First-principles data

Task: estimate the LDA result for selenium incorporated on the sulfur sublattice (Se(S)) in Ag2 Cu1 S4 Sb1 (space group I-42m, no. 121) (sublattice concentration 1/16) (remark: doubtful: it includes the strain energy of another functional's geometry).
Answer: substitution energy 0.32 eV